Within r²SCAN, an O atom (bonded to 2 In, 1 Ga and 1 Zn; 3.41 Å from the defect) at interstitial H (charge +1; as a hydroxyl; nearest metals Zn at 2.4 Å, Ga at 2.5 Å, In at 2.8 Å, In at 2.9 Å and Zn at 2.9 Å) in glassy InGaZnO₄ (remark: such values missed their lab check; a learned potential made the glass; includes a lasting rearrangement of the glass) is found to have a quadrupole coupling C_Q of ¹⁷O of 2.10 MHz and a field-gradient asymmetry η of 0.67.